Computed values

r²SCAN+rVV10 gives ScSbSe3 in P21/m a 11 component of the elastic stiffness tensor in Voigt notation of 83.6 GPa, a 12 component of the elastic stiffness tensor in Voigt notation of 24.4 GPa, a 13 component of the elastic stiffness tensor in Voigt notation of 17.6 GPa, a 22 component of the elastic stiffness tensor in Voigt notation of 87.7 GPa, a 23 component of the elastic stiffness tensor in Voigt notation of 16.3 GPa and a 33 component of the elastic stiffness tensor in Voigt notation of 37.6 GPa.

r2SCAN gives AlGaCo in Pnma a heat of formation of -0.26 eV per atom.

r2SCAN predicts that Fe17Tm2C3 in R-3m has an ωp of 2.16 eV, a Fermi velocity vF (rms) of 2.01 ×10⁵ m/s, a resistivity–mean free path product (ρλ) of 24.3 ×10⁻¹⁶ Ω m², a lowest free-carrier plasma energy of 2.07 eV, a largest principal value of ωp of 2.33 eV and a product of bulk resistivity and mean free path (ρ0λ) along the optimal axis of 22.4 ×10⁻¹⁶ Ω m².

r2SCAN gives NpBa2O2N2 in I4/mmm an E(VB) − E(VB−1) in the spin channel of the valence-band maximum of 0.46 eV.

r²SCAN+rVV10 gives TlN2H6Cl in C2/c a V/N of 12.3 Å³ per atom.

r²SCAN+rVV10 predicts that RuHg3O2F6 in P-3m1 has a principal EFG component Vzz at the Ru site of -24.5 ×10²¹ V/m², a ηQ(Ru) of 0.00, a Ru NQCC (absolute value) of 273 MHz, a max. NQR freq. (Ru) of 81.9 MHz, a principal EFG component Vzz at the O site of -11.5 ×10²¹ V/m² and a ηQ(O) of 0.00.

r2SCAN predicts that AgPt8Sr3 in R3m has a g(EF) of 0.58 per eV per atom.

r²SCAN+rVV10 gives Ca2AuSb in P4/mmm a volume-specific absorption cross-section σ_abs/V of a small sphere in H₂O (400–700 nm) of 29 μm²/μm³ and a volume-specific absorption cross-section σ_abs/V of a small sphere in H₂O (700–1350 nm) of 3.2 μm²/μm³.